{"formula": "ordered IrGa0.5Al0.5", "sg": "No. 123", "xc": "DFT-PBEsol", "calculated band gap [eV]": 0.00}
{"formula": "LiRhO2", "sg": "R3m", "xc": "DFT-r2SCAN", "calculated band gap [eV]": 1.64}
{"formula": "Co1 Mo1 Nb2", "sg": "No. 123", "xc": "TASK", "calculated band gap [eV]": 0.00}
{"formula": "Cl2 Po1 Te1", "sg": "No. 12", "xc": "HSE06+D3(BJ)", "calculated band gap [eV]": 1.12}